Computed values

According to PBE0, orthorhombic Zn2InNO2 (Cmc21, No. 36) has a volume of 13.1 Å³ per atom.